crystal; case; method; remark; shortest bond length O-Al [Å]; longest bond length O-Al [Å]; bond length O-Hf (to the adsorbate) [Å]; hydrogen-bond length from H to its acceptor (accepted from O) [Å]
hydroxylated α-Al₂O₃(0001) surface with 15.3 bridging OH groups per nm²; "surface O atom (bonded to 2 Al, and to Hf of the adsorbate; accepting an H bond from O; level with the adsorbate-free surface's top heavy atom) beside the adsorbed product of the step O-H* + HfI4 → O-HfI3* + HI, 0.73 nm⁻² coverage"; r2SCAN+rVV10; the product may have lower forms; 1.83; 1.95; 1.95; 2.23